First-principles data

1. MoO(N(CH3)2) adsorbed on the Mo (111) facet: rev-vdW-DF2 shortest Mo-Mo bond length at the adsorbate/surface interface 2.54 angstrom, closest N(ads)–Mo(surf) contact 2.19 angstrom, closest O(ads)–Mo(surf) contact 2.06 angstrom, d_Mo–N of the adsorbed species 2.13 angstrom, d_C–N of the adsorbed species 1.48 angstrom, d_Mo–O of the adsorbed species 1.96 angstrom
2. Mo(HI)(NH)I adsorbate on the mixed molybdenum/nitrogen termination of beta-Mo2N(001): rev-vdW-DF2 (remark: the program warned about an electronic state; some starts fell apart, so it may be short-lived) shortest Mo-Mo bond length at the adsorbate/surface interface 2.53 angstrom, closest I(ads)–Mo(surf) contact 2.82 angstrom, closest N(ads)–Mo(surf) contact 2.01 angstrom, maximum Mo–I bond distance in the adsorbate 2.91 angstrom, d_I–H of the adsorbed species 1.69 angstrom, d_Mo–N of the adsorbed species 1.88 angstrom